RPBE//rev-vdW-DF2 gives the decomposition of surface-bound CH₂C(C)C(C)CH₂O to surface-bound CH₂C(C)C(C)CHO and hydrogen adatom on Ru(0001) (remark: not checked against measurements) a Δ_rE for separately adsorbed species of -0.22 eV. optB88-vdW//rev-vdW-DF2 gives dissociation of adsorbed cyclo[CH(SiCl₃)CHCHCHCH] into cyclo[CH(SiCl₂)CHCHCHCH]* and Cl* on Ni/Si-terminated NiSi(111) (remark: not checked against measurements) a Δ_rE for separately adsorbed species of -1.05 eV. optB88-vdW//rev-vdW-DF2 gives decomposition of adsorbed Al(C₂H₅)₃Cl to adsorbed Al(C₂H₅)₂Cl and adsorbed C₂H₅ on Al/Ni-terminated NiAl(110) (remark: this method puts whole depositions too far uphill) a Δ_rE for separately adsorbed species of -0.40 eV. rev-vdW-DF2//r2SCAN+rVV10 predicts that the reaction WCl5 → WCl4* + Cl* at a full inhibitor layer of aniline (bound by aniline → C6H6N* + ½ H2; 2.0 per nm²) on clean W(110) (surface cell area 1.48 nm²) (remark: not checked against measurements; the inhibitors move aside, over an unknown barrier) has a reaction energy from the separated reactants to the adsorbed products of -4.37 eV. HSE06-D3(BJ)//r2SCAN+rVV10 gives the reaction O-H* + MoO2Cl2 → O-MoO2Cl* + HCl at a full inhibitor layer of butanoic acid (bound by nPrCOOH + OH* → C4H7O2* + H2O; 4.5 per nm²) on amorphous Al₂O₃ with 7.2 OH per 100 Å² of surface (surface cell area 1.11 nm²) (remark: not checked against measurements; one patch of a glass that a learned potential made; the slab has a lower form) an E(separated products) − E(separated reactants) of 1.38 eV. RPBE//rev-vdW-DF2 gives on Rh(211), the step Rh(CF₃C(O)CC(CF₃)O)(a) → Rh(a) + CF₃C(O)CC(CF₃)O(a) (remark: this method puts whole depositions too far uphill) a Δ_rE for separately adsorbed species of 1.01 eV. optB88-vdW//rev-vdW-DF2 predicts that the elementary step CH₃NC(CH₃)(O)NCH₃* + O* → CH₃NC(CH₃)(O)NCH₂* + OH* on Co(0001) (remark: not checked against measurements) has a Δ_rE for separately adsorbed species of 0.27 eV. HSE06-D3(BJ)//r2SCAN+rVV10 gives the reaction O-H* + PH2(tBu) → O-PH(tBu)* + H2 (PH2(tBu) = (tert-butyl)phosphine) on amorphous Si2N2O with 1.7 NH2, 3.4 OH and 3.4 NH per nm² (1.18 nm² cell) (remark: not checked against measurements; its edge-sharing tetrahedra may be unusually reactive; one patch of a glass that a learned potential made; the gaseous product is hardly bound there; the slab has a lower form) a reaction energy from the separated reactants to the adsorbed products of -0.12 eV.